Simulation summary

orthorhombic GaAlPAs (Pmm2), neutral V(P) defect (site 2 of 3), supercell size: 24 atoms, reference: pure elements / vdW-DF-cx (remark: doubtful: it includes the strain energy of another functional's geometry) / E_form 3.12 eV
lautite (CuAsS), neutral Cu(i) defect, supercell size: 24 atoms, reference: pure elements / r2SCAN+D3(BJ) (remark: doubtful: it includes the strain energy of another functional's geometry) / E_form 1.75 eV